First-principles data

We ran r2SCAN+rVV10 on RbTl2ClF2 (P21/m) and found that its electron effective mass m* is 0.85 mₑ.